r²SCAN gives Cd3HgS3Se in Amm2, No. 38 a conduction-band effective mass of 0.10 m_e.
GAM gives RuGa2 in I4/mmm a bulk modulus B_0 of 166 GPa.